Simulation summary

Sn-doped GaN (P63mc, 6.25% of Ga sites substituted, 2.7×10²¹ cm⁻³), non-SOC calculation, ordered array of neutral impurities, host at its undoped r2SCAN lattice constants; HSE06 on r²SCAN geometries (remark: this method missed its lab check); computed change in the band gap on doping (between the host-like band edges) -0.468 eV
Cp adsorbed on Al/Sc-terminated Al3Sc(111); optB88-vdW//rev-vdW-DF2 (remark: the same calculation in rev-vdW-DF2 missed its lab check); formation energy (against CH4(g) and H2(g)) 4.32 eV
CF on an a-Al$_{2}$O$_{3}$ surface with an OH density of 7.2 nm⁻², coverage 0.90 per nm², reacted: split into C (on O) and F (on Al), 1 C-F bond opened; HSE06-D3//r²SCAN+rVV10 (remark: not checked against measurements; one small patch, and a learned potential made the glass; the surface is metastable, as it has a lower form; other products may be lower); reactive adsorption energy from the gas (negative if exothermic) -2.41 eV
non-crystalline Ta$_{2}$O$_{5}$ with 4.7 surface OH groups per square nanometer, reaction C4H10O3P* + H2O → BuPO3H2 + OH* at a full inhibitor layer of butylphosphonic acid (bound by BuPO3H2 + OH* → PC4H10O3* + H2O; 4.7 per nm²), lateral cell area: 1.27 nm²; optB88-vdW//r²SCAN+rVV10 (remark: r2SCAN+rVV10 missed its lab check on layers' densities and losses; one patch of a glass that a learned potential made; the reference surface relaxed to a lower form; the slab has a lower form); reaction energy (from the separated reactants to the adsorbed products) -0.33 eV; reaction energy (from the separated reactants to the separated products) 1.47 eV; desorption energy of the gaseous product 1.81 eV
rutile tin dioxide [P4$_{2}$/mnm], missing O atom ($\mathrm{v_{O}}$), charge +1, spin 1/2, about C2v symmetry, nucleus: Sn with 6 O at 2.05 to 2.08 Å, 3.78 Å from the atom with the most spin, mean of 2 alike; r²SCAN on HSE06 geometries (remark: the isotropic part lacks core polarization); isotropic ¹¹⁹Sn hyperfine coupling a -203 MHz; axial ¹¹⁹Sn hyperfine coupling b (A∥ = a + 2b) -0.07 MHz
tantalum [Im-3m], [1-10]-oriented step edge on the (110) face, non-reconstructed (9 9 -2) vicinal slab, 1 ML step height, 14.8 Å terrace width; r²SCAN+rVV10 on rescaled PBEsol geometries (remark: this method missed its lab check); step formation energy per period 948 meV; step formation energy per length 203.1 meV/Å
Ga2O3 [C2/m], β-gallia-type structure, axes b < c < a, β = 104°, in shear on (100) along [010], other stresses relaxed; DFT-r2SCAN (remark: past the first instability in r2SCAN); lowest phonon frequency (over a small supercell's wavevectors without the translations, negative if imaginary, at 15.8% shear strain) 2.23 THz
the second transition state in the aqueous cleavage of the Si-O bond of Si(OH)F2-OSiH3 (a cluster model of SiO2) by F⁻ with NH4⁺, 3 further explicit waters, etchant at 1 mol/L, its parts already together, associative path; at this point: Si-O forms; B3LYP-D4/C-PCM; Si-O distance (bond to the leaving group) 1.665 Å; magnitude of the imaginary frequency 64 cm-1; Si-O distance (forming bond) 2.804 Å; angle between the forming bond and the bond to the leaving group 177 degrees
the gas-phase dissociation MoClBr2⁻ → MoClBr⁻ + Br; ωB97M-V//ωB97X-D3(BJ) (remark: not checked against measurements); dissociation energy at 0 K 3.43 eV
the aqueous cleavage of the Si-O bond of Si(CH3)3-OSi(OH)3 (a cluster model of a silylated oxide or low-k film) by NH2OH (by its O), 3 further explicit waters, etchant at 1 mol/L, direct path with no adduct; ωB97M-V/C-PCM//B3LYP-D4 (remark: this method missed its lab check); Gibbs energy of the reactant complex relative to the separated reactants (25 °C) 19.0 kJ/mol; Gibbs energy of the transition state relative to the separated reactants (Si-O forms and Si-O breaks, 25 °C) 145.4 kJ/mol; Gibbs energy of the product complex relative to the separated reactants (25 °C) 50.4 kJ/mol
reaction Ti(CH3CH(CH3)O)3(NH)* → Ti(CH3CH(CH3)O)3* + NH* on N/Ti-terminated TiN(100); RPBE//rev-vdW-DF2; activation barrier from the adsorbed reactant 2.00 eV
C$_{2}$H$_{4}$_ads on ruthenium (10-11); r²SCAN+rVV10//rev-vdW-DF2 (remark: the same calculation in rev-vdW-DF2 missed its lab check on binding energies); harmonic free energy of adsorption at 10 Pa (200 °C) -0.71 eV; harmonic free energy of adsorption at 10 Pa (300 °C) -0.46 eV; harmonic free energy of adsorption at 10 Pa (400 °C) -0.21 eV
the reaction CH3N* → CH2N* + H* on Ni(111); r²SCAN+rVV10//rev-vdW-DF2 (remark: not checked against measurements); reaction energy (each species adsorbed separately) -0.01 eV
RuAl [Pm-3m], free-standing 2.95 nm thick (110) film, 14 atomic layers, with 7.9 O atoms/nm² adsorbed in an ordered layer on the top face, 300 K, current along [1-10]; DFT-r2SCAN (remark: not checked against measurements; magnetic here, unlike the bulk, perhaps spuriously; functionals differ widely on its moments); ballistic conductance per width 31.6 G₀/nm; ballistic conductance per cross-sectional area 0.828 ×10¹⁵ S/m²; ratio to the bulk's ballistic conductance per area 0.608; ratio to the bulk's conductivity (at the same constant relaxation time) 0.469; share of the ballistic conductance in the majority spin channel 48 %; ratio to the clean film's ballistic conductance (along the same crystal direction) 0.897
low-density a-InGaZnO$_{4}$ model with ρ = 5.53 g·cm⁻³, O atom (bonded to 2 Ga and 2 Zn; 3.97 Å from the defect) at an O vacancy holding two H (charge +2; as one H on metal and a hydroxyl; the missing O was bonded to 2 In, 1 Ga and 1 Zn; nearest metals Ga at 1.7 Å, Zn at 2.0 Å, In at 2.6 Å, In at 2.9 Å and Ga at 3.1 Å); DFT-r2SCAN (remark: such values missed their lab check; a learned potential made the glass); quadrupole coupling C_Q of ¹⁷O 3.85 MHz; field-gradient asymmetry η 0.73
sodium-substituted bulk Zn$_{0.67}$Mg$_{0.33}$O in the graphite-like hexagonal phase (sheets held planar, 4.17% of cations substituted, compensated by removing 2.08% of the oxygen), no applied stress, one SQS realization with cell contents Zn$_{30}$Mg$_{16}$Na$_{2}$O$_{47}$; DFT-PBEsol (remark: not checked against measurements); energy relative to the wurtzite phase 39.4 meV per formula unit
isolated system of one neutral rubidium atom and one neutral iodine atom, pair energy minus the sum of the isolated-atom energies, lowest state found; scalar-relativistic ωB97M-V (remark: not checked against measurements); interaction energy (0.7 Å apart) 992.9 eV; interaction energy (0.8 Å apart) 605.2 eV; interaction energy (0.9 Å apart) 384.6 eV; interaction energy (1 Å apart) 256.0 eV; interaction energy (1.1 Å apart) 176.3 eV; interaction energy (1.2 Å apart) 123.7 eV
Si(001)-(2×1) surface terminated with hydrogen except at the reaction site, gain peak (mostly the Si-H stretch of SiH2 bonded to C and Ge) in the infrared difference spectrum (after less before, reacting groups only, field normal to the surface, 20 cm-1 line width) of the step SiH3CH3(g) → SiH2CH3* + H* (at the two atoms of one dimer (bare Ge and bare Ge)), lateral cell size 2.4 nm²; r²SCAN+rVV10 (remark: not checked against measurements; this method's intensities are noisy on Si and Ge, and weak ones by twofold or more; the product may have lower forms); infrared intensity gained (per cell, as that of one line of the same height) 33 km/mol
clean NiAl(110) surface, recoil ejection of Al from the surface, kick along the outward normal to the Al atom, which has 6 Al-Ni and 4 Al-Al bonds to the surface and is outermost, 0.92 nm² cell at 0 K, one trajectory after a recoil of 6.623 eV; r²SCAN molecular dynamics; kinetic energy of the Al along the normal (at 7.91 fs) 6.19 eV; kinetic energy of the Al along the normal (at 16.28 fs) 5.24 eV; kinetic energy of the Al along the normal (at 23.92 fs) 4.29 eV; kinetic energy of the Al along the normal (at 34.25 fs) 3.26 eV; kinetic energy of the Al along the normal (at 46.12 fs) 2.47 eV; kinetic energy of the Al along the normal (at 57.36 fs) 1.93 eV
P21/c monoclinic ZrO$_{2}$ with 6.25% Al and 3.12% Ge cation-site substitution and 1.56% compensating O-site vacancies, no applied stress, one SQS realization with cell contents Zr$_{29}$Al$_{2}$GeO$_{63}$; r²SCAN+rVV10; mean Born effective charge of Al 3.41 e; mean Born effective charge of Zr 5.23 e; mean Born effective charge of Ge 4.48 e; mean Born effective charge of O -2.59 e
α-cristobalite SiO2(101) with 4.9 single silanols per nm², reaction O-MoOCl3* + H2S → O-MoOCl2(SH)* + HCl (co-reactant's ligand exchange; following O-H* + MoOCl4 → O-MoOCl3* + HCl; the grafted Mo is bonded to one O of the surface), 1.63 nm² cell; r²SCAN+rVV10; length of the new Mo-S bond in the product 2.43 Å
reaction of [NbO(OH)₃(H₂O)₂] with H⁺ and Cl⁻ in water to give [NbOCl(OH)₂(H₂O)₂] and H₂O; ωB97M-V/SMD//B3LYP-D4 with no outer waters and a literature proton hydration energy (remark: not checked against measurements, and ωB97M-V/SMD's mean absolute error on binding constants is 8.1 log units); log10 of the equilibrium constant at 25 °C 6.7; standard Gibbs energy of reaction at 25 °C -38.3 kJ/mol
K2Hg7 [P-3m1], r2SCAN structure; r²SCAN + Boltzmann transport with a constant mean free path (remark: not checked against measurements); transverse orbital magnetoresistance Δρ/ρ (averaged over three axes, with field times mean free path at 100 T nm) 3.0 %; transverse orbital magnetoresistance Δρ/ρ (averaged over three axes, with field times mean free path at 1000 T nm) 67 %; longitudinal orbital magnetoresistance Δρ/ρ (averaged over three axes, with field times mean free path at 100 T nm) 1.3 %; longitudinal orbital magnetoresistance Δρ/ρ (averaged over three axes, with field times mean free path at 1000 T nm) 21 %
Ga-doped monoclinic Hf$_{0.5}$Zr$_{0.5}$O$_{2}$ (P21/c) with Ga on 6.25% of cation sites and charge-compensating vacancies on 1.56% of O sites, epitaxially strained to the (111) plane of the polar phase at +3% biaxial strain, in its own lowest-energy orientation, single Hf$_{15}$Zr$_{15}$Ga$_{2}$O$_{63}$ SQS; r²SCAN+rVV10; mean Born effective charge of Ga 3.50 e; mean Born effective charge of Hf 5.16 e; mean Born effective charge of Zr 5.25 e; mean Born effective charge of O -2.59 e